First-principles data

With HISS, we obtain for UGeTe(100) surface (space group I4/mmm, No. 139) (film 4.1 angstroms in thickness) a largest atomic spin magnetic moment of 2.503 Bohr magnetons.

Calculations on Tl2ReCl2Br4(001) surface (space group C2/m, No. 12) (film 11.8 angstroms in thickness) with HSE06 hybrid DFT (remark: not the ground state) yield a largest atomic spin magnetic moment of 2.096 Bohr magnetons.